Calculations on Nb3CrN3 (Immm, #71) with hybrid DFT (HSE06) yield an average DOS within approximately ±0.2 eV of the Fermi level of 0.331 states/eV per atom, a spin polarization near the Fermi level of 21.91 % and a largest on-site spin moment of 2.445 Bohr magnetons.
With HISS+SOC, we obtain for SrCaP4 (C2) an average DOS within approximately ±0.2 eV of the Fermi level of 0.155 states/eV per atom.
With DFT (r2SCAN), we obtain for HfZr2Ni4As4 (Pm, #6) a heat of formation of -0.85 eV per atom.
With r2SCAN+D3(BJ), we obtain for XeC2O4F2 (C2/m, #12) ((100) in-plane biaxial strain of -3%) a m_e* of 2.20 m0.
Calculations on Na2BiFeO4 (P2/m, #10) with DFT (r2SCAN) yield a volume per atom of 12.7 A^3/atom.
Calculations on SrMoF6 (R-3) with DFT-PBEsol yield a calculated band-gap energy of 0.00 eV.
With HSE06+D3, we obtain for C20H24N4O10 (P-1, #2) a calculated minimum direct band gap of 3.047 eV.
With MACE-MPA-0 (machine-learned potential), we obtain for Sr2HfNbS6 (P4/mmm, #123) a lowest optical-branch frequency at the BZ center (negative for an imaginary mode) of -89.91 cm⁻¹.